Calculated properties

Crystal; Symmetry; System; Functional; Calculated band gap [eV]
Mo3S2Se4; #8; under biaxial strain of +2.25% in the (001) plane, other dimensions fixed; rev-vdW-DF2; 0.87
Au2In2Sb; #156; -; HSEsol; 0.00
BaCa3Rh6Cu2; #160; -3.6% uniaxial strain parallel to [0001]; HSE12s; 0.00
La5P4Sb; #71; same cell size and shape as La5As4Sb; DFT (r2SCAN); 0.00